DFT results

hexagonal CHfMn (space group P-62m) was studied in PET-OMat-S (machine-learned potential), where its C44 equals 178.4 GPa, its νH equals 0.235, its longitudinal wave velocity of the polycrystalline aggregate equals 6.221 km s⁻¹, its transverse acoustic velocity vT in polycrystalline form equals 3.662 km s⁻¹ and its Debye temperature from elastic constants equals 539.3 K.
Within SevenNet-l3i5 (machine-learned potential), rhombohedral NaSSeY (space group R3m) is found to have a C44 of 16.93 GPa, a νH of 0.268, a longitudinal wave velocity of the polycrystalline aggregate of 4.326 km s⁻¹, a transverse acoustic velocity vT in polycrystalline form of 2.435 km s⁻¹ and a Debye temperature from elastic constants of 277.2 K.